Computed values

| Formula | Symmetry | System | Method | Result |
|---|---|---|---|---|
| Al2B3As3Sb2 | Imm2, orthorhombic | pressure: 8 GPa | DFT (PBEsol) | lowest zone-center optical phonon frequency (negative if imaginary) 41.15 cm-1 |
| GaAsS4 | I-4, tetragonal | - | PET-MAD-S 1.6+D3(BJ) (machine-learned potential) | lowest zone-center optical phonon frequency (negative if imaginary) 99.90 cm-1; mean κ_lat (T = 300 K) 5.800 W/mK; in-plane (⊥ c) lattice thermal conductivity at 300 K 4.884 W/mK; c-axis lattice thermal conductivity at 300 K 7.631 W/mK; average lattice thermal conductivity of the isotopically pure crystal at 300 K 5.851 W/mK |
| ordered Hf0.5Zr0.25Ti0.25O2 | Cmm2, orthorhombic | +2.4% biaxial strain parallel to (001), zero out-of-plane strain | r2SCAN meta-GGA | lowest zone-center optical phonon frequency (negative if imaginary) -46.18 cm-1; average ε_∞ 5.008; directionally averaged long-wavelength refractive index 2.238 |
| NbSi3CGe3 | Pmm2, orthorhombic | - | DFT (PBEsol) | lowest zone-center optical phonon frequency (negative if imaginary) -76.02 cm-1 |